DFT results

Task: estimate the r²SCAN result for Cs₆Cu₂SO [P3̄m1].
Answer: calculated bandgap energy 2.03 eV

Q: What does PBE give for a (112̄0)-oriented Cd₄SeTe₃ surface [R3m] (6.9 Å thick film)?
A: The calculated bandgap energy is 1.40 eV.

Task: estimate the PBE0@PBE result for a two-dimensional structure of CdTeMoO₆ [P4̄2₁m] (thickness 1 layer).
Answer: calculated bandgap energy 5.33 eV
As measured, bulk CdTeMoO6 (tetragonal, P-421m) has a band gap of 3.59 eV.

Q: What does PBE give for ZrHf₅C₅N [Cm]?
A: The calculated bandgap energy is 0.00 eV.

Task: estimate the PBEsol result for In₂Al₅AsSb₆ [Cm].
Answer: calculated bandgap energy 0.58 eV

Task: estimate the optB88-vdW result for a (010)-oriented AlBN₂ surface [Cm] (8.2 Å thick film).
Answer: calculated bandgap energy 1.97 eV

Q: What does HSE06@PBE give for a (110)-oriented Zn₃SO₂ surface [Cmc2₁] (5.1 Å thick film)?
A: The calculated bandgap energy is 3.40 eV.

Q: What does PBE give for a (001)-oriented NiAl₄ surface [I4/m] (7.7 Å thick film)?
A: The calculated bandgap energy is 0.00 eV.